Task: estimate the r2SCAN+rVV10 result for the reaction Si-O + NH3 → Si-NH2 + H-O of one molecule with one Si-O bond in porous organosilicate glass (SiCOH) with two methyl groups to three Si (modelled as Si27C18O45H54) (at one 1.62 Å bond picked as typical, with the attacked Si bonded to 3 O and 1 C, and the leaving O to 2 Si at an angle of 141° to the bond) (remark: the glass is a bond-switching model).
Answer: computed gamma-point energy gap of the simulation cell before exposure to the molecule 6.33 eV, computed Γ-point band gap of the supercell in the pre-reaction complex 5.07 eV, computed zone-center band gap of the transition-state supercell 5.44 eV and computed product-state energy gap of the cell at the Gamma point 5.65 eV